Compound	Symmetry	Case	Method	Remark	Result
C	Fd-3m	Mg on C's site next to O on C's site, charge +2, spin 1, about C3v symmetry, nucleus: C with 4 C at 1.53 to 1.55 Å, 2.33 Å from the atom with the most spin, mean of 6 alike	hybrid DFT (HSE06)	-	isotropic HFCC for ¹³C 11.0 MHz; axial component b of the carbon-13 hyperfine tensor (A∥ = a + 2b) 2.58 MHz; ∫(ρ↑ − ρ↓) dV over the atom's Voronoi cell 0.036 electrons; s-projected spin magnetization within the atom's PAW sphere 0.004 electrons; local p-channel spin population (PAW-sphere projection) 0.024 electrons
3C-SiC	F-43m	vanadium (V, which isn't a vacancy) on Si's site, 3C polytype, charge -1, spin 1, about Td symmetry, nucleus: Si with 4 C at 1.89 Å, 5.34 Å from the atom with the most spin, mean of 12 alike	DD-PBE0 on HSE06 geometries	the isotropic part lacks core polarization	²⁹Si isotropic hyperfine coupling constant -0.63 MHz; anisotropic part b of the silicon-29 hyperfine interaction (where A∥ = a + 2b) -0.09 MHz
HfN	No. 225	carbon trapped by the nitrogen vacancy	DFT (r2SCAN)	not checked against measurements	log₁₀(N_vac/N_host) for a trapped C fraction of 0.5 at T = 100 °C -84.1; log₁₀(N_vac/N_host) for a trapped C fraction of 0.5 at T = 400 °C -46.2; log₁₀(N_vac/N_host) for a trapped C fraction of 0.5 at T = 800 °C -28.7
theta-Al2O3	-	Si_Al-Mg_Al, charge -1, spin 1/2, on the Al site with 4 O at a mean 1.77 Å and the Al site with 6 O at a mean 1.93 Å, about C1 symmetry, nucleus: Al with 4 O at 1.77 to 1.82 Å, 2.56 Å from the atom with the most spin	DD-PBE0 on HSE06 geometries	this charge is never the stable one; the isotropic part lacks core polarization	a_iso(²⁷Al) 129 MHz; axial part b of the aluminum-27 hyperfine interaction (A∥ = A_iso + 2b) 14.7 MHz
pristine cobalt (0001) substrate	-	C atom (in C7H10Pt; bonded to H, 2 C and Pt) of reacted Pt(MeCp)Me3 (split into C7H10Pt (on Co) and 2 × CH3 (on Co)), 1.19 nm⁻² coverage	RPBE ΔSCF on r2SCAN+rVV10 geometries	not checked against measurements; other products may be lower	core-level C 1s binding-energy shift (relative to C bonded to H, 2 C and Pt in gaseous Pt(MeCp)Me3, C-C 1.43 Å, C-Pt 2.33 Å, after adding the adsorbate-free surface's work function) -0.94 eV
reaction Ru(acac)2(CO)2* → Ru(CH3C(O)CC(CH3)O)(acac)(CO)2* + H* on Al-terminated RuAl(100) precovered with 1.9 CH3CH(CH2)CH3 per nm²	-	1.61 nm² cell, acac: acetylacetonate	harmonic transition-state theory on RPBE//rev-vdW-DF2	may be too fast, as any rise to the separated fragments isn't counted	log10(k_f/s⁻¹) at 200 °C 4.0; log10(k_f/s⁻¹) at 300 °C 5.5; log10(k_f/s⁻¹) at 400 °C 6.6
amorphous InGaZnO4 (cooled at 3 K/ps)	-	O atom (bonded to 1 Ga and 2 Zn at 1.90 to 1.96 Å), defect-free, quenched sample 6	DFT (r2SCAN)	such values missed their lab check; a learned potential made the glass	C_Q(¹⁷O) 4.76 MHz; electric field gradient asymmetry parameter 0.45
CH3CH2CH2/NiAl(100) (Al-terminated)	-	-	optB88-vdW//rev-vdW-DF2	the same calculation in rev-vdW-DF2 missed its lab check	ΔE_form (ref. CH4(g) and H2(g)) 0.90 eV
Nb2O5 with an amorphous structure	-	reaction Nb-O + NH3 → Nb-NH2 + H-O of one molecule with one Nb-O bond, product state for one 1.84 Å Nb–O bond chosen for a low-energy transition state, attacked Nb bonded to 5 O, leaving O bonded to 2 Nb with a bond angle of 132°	r2SCAN+rVV10	a learned potential made the glass; other bonds change too	distance between the attacked Nb and the leaving O 3.69 Å; separation between the Nb under attack and the incoming molecule's N 2.26 Å; separation of the migrating hydrogen from the molecule-derived nitrogen 2.48 Å; d(O_leaving–H_transferred) 0.99 Å
interstitial hydrogen impurity just beneath the (100) face of copper	-	H coverage 15.4 atoms/nm² (9 per cell), most weakly bound atom at its most stable site 2.15–4.3 Å below the surface, the rest staying adsorbed	rev-vdW-DF2	metastable, as a structure with another adatom moved lies lower	H z-coordinate relative to the top atoms of the clean slab (positive towards vacuum) -3.49 Å; shortest d(H–Cu) 1.84 Å; distance from H to its nearest H neighbor in the adlayer 4.85 Å; partial charge on H from Bader analysis -0.21 e
gaseous Pt(C9H12F6NO2)2 (C9H12F6NO2 has SMILES COCCN=C(C)CC([O-])(C(F)(F)F)C(F)(F)F)	-	from the crystal with space group P-1, 1 formula unit per primitive cell, hypothetical packing copied from the Pd analogue	rev-vdW-DF2	-	net dipole moment 0.00 D; harmonic wavenumber of the lowest-frequency vibrational mode 15 cm^-1; mean Pt–O bond distance 2.030 Å; mean Pt–N bond distance 2.021 Å
monoclinic ZrO2	No. 14	F_i-Nb_Zr, charge +1, spin 1/2, about C1 symmetry, nucleus: Nb with 7 O at 1.91 to 2.33 Å, part of the defect, 3.91 Å from the atom with the most spin	hybrid DFT (HSE06)	not checked against measurements; a lower, rearranged state exists	C_Q(⁹³Nb) -81.4 MHz; asymmetry parameter η 0.43